First-principles data

Within r²SCAN ΔSCF, interstitial O in InGaZnO4 [P2/m] (Ga and Zn ordered in rows, charge -2, atom: Zn with 6 O at 2.01 to 2.38 Å, 2.1 Å from the defect) (remark: such values missed their lab check, which had only other elements) is found to have a core-level Zn 2p binding-energy shift (relative to the perfect crystal) of -0.93 eV, an initial-state part of the Zn 2p shift (relative to the perfect crystal) of -0.99 eV and a final-state (screening) part of the Zn 2p shift (relative to the perfect crystal) of 0.06 eV.